Computed values

CdMgPt₂Al in I4̄m2, no. 119 / SevenNet-0 (machine-learned potential) / elastic constant C11 86.87 GPa / elastic constant C12 104.7 GPa / elastic constant C13 118.9 GPa / elastic constant C33 242.0 GPa / elastic constant C44 -31.76 GPa
LaCuAu2 in I4/mmm / HSE06 (remark: doubtful: the cell is unstable against strain in DFT) / elastic constant C11 15.69 GPa / elastic constant C12 141.1 GPa / elastic constant C13 73.05 GPa / elastic constant C33 84.25 GPa / elastic constant C44 -63.45 GPa
MgB₂C₂ in I4/mcm, no. 140 / PET-OMAD-S (machine-learned potential) (remark: doubtful: the cell is unstable against strain in DFT) / elastic constant C11 371.8 GPa / elastic constant C12 450.1 GPa / elastic constant C13 -31.13 GPa / elastic constant C33 214.8 GPa / elastic constant C44 7.07 GPa
BaAu₂Te₂ in I4/mmm, no. 139 / PBEsol (remark: doubtful: the cell is unstable against strain in DFT) / elastic constant C11 81.16 GPa / elastic constant C12 31.00 GPa / elastic constant C13 44.01 GPa / elastic constant C33 78.69 GPa / elastic constant C44 -34.88 GPa
Ru₅Ge in P3̄m1, no. 164 / PBEsol (remark: doubtful: the cell is unstable against strain in DFT) / elastic constant C11 390.6 GPa / elastic constant C12 346.1 GPa / elastic constant C13 147.5 GPa / elastic constant C33 505.3 GPa / elastic constant C44 29.29 GPa
Cs₂MgI₂Cl₂ in I4/mmm, no. 139 / BLYP+D3(BJ) / elastic constant C11 31.05 GPa / elastic constant C12 18.57 GPa / elastic constant C13 7.77 GPa / elastic constant C33 36.40 GPa / elastic constant C44 -0.28 GPa / frequency of the highest optical mode at Γ in the computed cell 215.1 1/cm
KRb₂F₃ in I4/mmm, no. 139 / SevenNet-l3i5 (machine-learned potential) (remark: doubtful: the cell is unstable against strain in DFT) / elastic constant C11 -38.42 GPa / elastic constant C12 91.57 GPa / elastic constant C13 20.19 GPa / elastic constant C33 35.87 GPa / elastic constant C44 2.47 GPa
ScNbIn in I4mm, no. 107 / PET-OMat-S (machine-learned potential) (remark: doubtful: the cell is unstable against strain in DFT) / elastic constant C11 87.22 GPa / elastic constant C12 111.0 GPa / elastic constant C13 86.14 GPa / elastic constant C33 95.64 GPa / elastic constant C44 82.16 GPa
Pd7Au in Fm-3m / GFN1-xTB (tight binding) / elastic constant C11 137.1 GPa / elastic constant C12 145.2 GPa / elastic constant C44 26.54 GPa
ZrNbAl₄ in P6/mmm, no. 191 / PBEsol (remark: doubtful: the cell is unstable against strain in DFT) / elastic constant C11 128.1 GPa / elastic constant C12 147.2 GPa / elastic constant C13 90.70 GPa / elastic constant C33 198.1 GPa / elastic constant C44 78.53 GPa
MoAl3 in P63/mmc / PET-OMat-S (machine-learned potential) (remark: doubtful: the cell is unstable against strain in DFT) / elastic constant C11 99.55 GPa / elastic constant C12 269.5 GPa / elastic constant C13 32.44 GPa / elastic constant C33 186.0 GPa / elastic constant C44 31.41 GPa
Sc₂VMoGa₂ in P4̄m2, no. 115 / PET-OMat-S (machine-learned potential) (remark: doubtful: the cell is unstable against strain in DFT) / elastic constant C11 95.39 GPa / elastic constant C12 126.6 GPa / elastic constant C13 72.42 GPa / elastic constant C33 182.6 GPa / elastic constant C44 54.32 GPa
KIBr₂ in P6₃/mmc, no. 194 / MACE-MPA-0 (machine-learned potential) / elastic constant C11 13.22 GPa / elastic constant C12 6.97 GPa / elastic constant C13 9.39 GPa / elastic constant C33 19.91 GPa / elastic constant C44 -1.08 GPa
CeOHI in R3̄m, no. 166 / MACE-MPA-0+D3(BJ) (machine-learned potential) / elastic constant C11 139.9 GPa / elastic constant C12 31.59 GPa / elastic constant C13 -2.83 GPa / elastic constant C33 2.44 GPa / elastic constant C44 -4.83 GPa
PbHgZn₂S₄ in R3m, no. 160 / MACE-MPA-0 (machine-learned potential) / elastic constant C11 63.17 GPa / elastic constant C12 42.09 GPa / elastic constant C13 30.08 GPa / elastic constant C33 96.65 GPa / elastic constant C44 -21.56 GPa
AgPdH₃ in P6₃/mmc, no. 194 / MACE-MPA-0 (machine-learned potential) / elastic constant C11 65.60 GPa / elastic constant C12 69.27 GPa / elastic constant C13 44.90 GPa / elastic constant C33 289.4 GPa / elastic constant C44 8.78 GPa